Q: What does PBE give for monoclinic AuS2Sb (C2/m, #12) (at 2 GPa)?
A: The longest S–X distance (X = first-shell neighbor) is 2.784 angstrom and the volume strain εV is -4.119 %.